Calculated properties

formula; space group; case; method; computed band gap [eV]
Ti3In; -; (001) film, about 10 Å thick ({10-10} on the underlying hexagonal axes), with Ga for the outermost In; DFT-r2SCAN; 0.00
Pb4SnS4Se (0 1 0) surface; Imm2; 5.9 Å slab; DFT-PBEsol; 1.19